Simulation summary

Calculations on a two-dimensional structure of ZrSe3 [P21/m] (2-layer-thick film) with optB86b-vdW yield an electron work function of 5.28 eV.